## aqueous conversion of [Co(HO2)(O2)(H2O)4] (octahedral, quintet, ligand bound by 2 O, protonated at O) to [Co(HO2)(O2)(H2O)3] (trigonal bipyramidal, quintet, ligand bound by 2 O, protonated at O), balanced by liquid water; ligand, in any protonation state: peroxide
LC-ωPBE-D3(BJ)/SMD//B3LYP-D4 with no outer waters results
remark: not checked against measurements; a ligand is largely a radical, so the oxidation state is only formal
ΔG°(25 °C): 6.4 kJ/mol

## aqueous conversion of [In(C4H5NO4)(H2O)4]⁺ (capped octahedral, singlet, ligand bound by 1 amine N and 2 carboxyl O) to [In(C4H5NO4)(H2O)3]⁺ (octahedral, singlet, ligand bound by 1 amine N and 2 carboxyl O), balanced by liquid water; ligand, in any protonation state: iminodiacetate
ωB97M-V/SMD//B3LYP-D4 with 12 explicit outer waters and a learned potential's vibrations results
remark: not checked against measurements; unsure by about 10 kJ/mol
ΔG°(25 °C): 13.0 kJ/mol

## aqueous conversion of [SiO(OH)3]⁻ (tetrahedral, singlet) to [Si(OH)5]⁻ (trigonal bipyramidal, singlet), liquid water as the balancing species
ωB97M-V/SMD//B3LYP-D4 with no outer waters results
remark: not checked against measurements
ΔG°(25 °C): 16.2 kJ/mol

## the aqueous conversion of [Cu(C3H4N2)(OH)(H2O)3]⁺ (square pyramidal, doublet, ligand bound by 1 ring N, protonated at ring N) to [Cu(C3H4N2)(OH)(H2O)4]⁺ (octahedral, doublet, ligand bound by 1 ring N, protonated at ring N), balanced by liquid water; ligand, in any protonation state: imidazole
LC-ωPBE-D3(BJ)/SMD//B3LYP-D4 with no outer waters results
remark: not checked against measurements
ΔG°(25 °C): 11.7 kJ/mol

## aqueous conversion of [MoO3(C2H3O2)]⁻ (tetrahedral, singlet, ligand bound by 1 carboxyl O) to [MoO2(C2H3O2)(OH)2(H2O)]⁻ (octahedral, singlet, ligand bound by 1 carboxyl O), balanced by liquid water; ligand, in any protonation state: acetate
LC-ωPBE-D3(BJ)/SMD//B3LYP-D4 with no outer waters results
remark: not checked against measurements
ΔG°(25 °C): 23.6 kJ/mol

## aqueous conversion of [CuF2(OH)(H2O)]⁻ (square planar, doublet) to [CuF2(OH)]⁻ (T-shaped, doublet), liquid water as the balancing species
PBE0-D3(BJ)/SMD//B3LYP-D4 with no outer waters results
remark: not checked against measurements
ΔG°(25 °C): 11.0 kJ/mol

## aqueous conversion of [Co(C2H7NO)(OH)(H2O)3]⁺ (octahedral, quartet, ligand bound by 1 alcohol OH and 1 amine N, protonated at coordinated alcohol O) to [Co(C2H7NO)(OH)(H2O)4]⁺ (octahedral, quartet, ligand bound by 1 amine N, protonated at alcohol O), balanced by liquid water; ligand, in any protonation state: ethanolamine
PBE0-D3(BJ)/SMD//B3LYP-D4 with no outer waters results
remark: not checked against measurements
ΔG°(25 °C): 4.9 kJ/mol

## aqueous conversion of [MoF3(OH)2(H2O)]⁻ (distorted octahedral, triplet) to [MoF3(OH)2]⁻ (trigonal bipyramidal, triplet), liquid water as the balancing species
PBE0-D3(BJ)/SMD//B3LYP-D4 with no outer waters results
remark: not checked against measurements
ΔG°(25 °C): -1.4 kJ/mol

## the aqueous conversion of [Mn(C6H4O2)(H2O)4] (octahedral, sextet, ligand bound by 2 phenolic O) to [Mn(C6H5O2)(OH)(H2O)2] (trigonal bipyramidal, sextet, ligand bound by 1 phenolic O and 1 phenolic OH, protonated at coordinated phenolic O), balanced by liquid water; ligand, in any protonation state: catecholate
ωB97M-V/SMD//B3LYP-D4 with no outer waters results
remark: not checked against measurements
ΔG°(25 °C): 18.9 kJ/mol

## the aqueous conversion of [Cu(C5HF6O2)(H2O)2] (distorted tetrahedral, singlet, ligand bound by 2 carbonyl O) to [Cu(C5HF6O2)(H2O)3] (seesaw, singlet, ligand bound by 1 carbonyl O), balanced by liquid water; ligand, in any protonation state: hexafluoroacetylacetonate
ωB97M-V/SMD//B3LYP-D4 with no outer waters results
remark: not checked against measurements
ΔG°(25 °C): 22.6 kJ/mol

## the aqueous conversion of [Cu(SO4)(OH)(H2O)3]⁻ (square pyramidal, doublet, ligand bound by 1 sulfuryl O) to [Cu(SO4)(OH)(H2O)2]⁻ (square pyramidal, doublet, ligand bound by 2 sulfuryl O), balanced by liquid water; ligand, in any protonation state: sulfate
PBE0-D3(BJ)/SMD//B3LYP-D4 with no outer waters results
remark: not checked against measurements
ΔG°(25 °C): -0.3 kJ/mol

## aqueous conversion of [Co(SO3)(H2O)5] (octahedral, quartet, ligand bound by 1 O) to [Co(SO3)(H2O)4] (octahedral, quartet, ligand bound by 2 O), balanced by liquid water; ligand, in any protonation state: sulfite
PBE0-D3(BJ)/SMD//B3LYP-D4 with no outer waters results
remark: not checked against measurements
ΔG°(25 °C): 3.9 kJ/mol

## aqueous conversion of [Ni(C6H5O3)(H2O)4]⁺ (octahedral, triplet, ligand bound by 1 carbonyl O and 1 phenolic O) to [Ni(C6H5O3)(H2O)5]⁺ (octahedral, triplet, ligand bound by 1 carbonyl O), balanced by liquid water; ligand, in any protonation state: maltolate
PBE0-D3(BJ)/SMD//B3LYP-D4 with no outer waters results
remark: not checked against measurements
ΔG°(25 °C): 31.0 kJ/mol

## the aqueous conversion of [Pb(C5H7O2)(H2O)3]⁺ (roughly square pyramidal, singlet, ligand bound by 2 carbonyl O) to [Pb(C5H7O2)(H2O)2]⁺ (seesaw, singlet, ligand bound by 2 carbonyl O), balanced by liquid water; ligand, in any protonation state: acetylacetonate
ωB97M-V/SMD//B3LYP-D4 with no outer waters results
remark: not checked against measurements
ΔG°(25 °C): -6.9 kJ/mol

## the aqueous conversion of [Cu(NO2)(H2O)5]⁺ (octahedral, doublet, ligand bound by 1 N) to [Cu(NO2)(H2O)4]⁺ (square pyramidal, doublet, ligand bound by 1 N), balanced by liquid water; ligand, in any protonation state: nitrite
PBE0-D3(BJ)/SMD//B3LYP-D4 with no outer waters results
remark: not checked against measurements
ΔG°(25 °C): -3.5 kJ/mol

## aqueous conversion of [Ta(SO4)(OH)3(H2O)2] (distorted octahedral, singlet, ligand bound by 1 sulfuryl O) to [Ta(SO4)(OH)3(H2O)] (octahedral, singlet, ligand bound by 2 sulfuryl O), balanced by liquid water; ligand, in any protonation state: sulfate
ωB97M-V/SMD//B3LYP-D4 with no outer waters results
remark: not checked against measurements
ΔG°(25 °C): 4.8 kJ/mol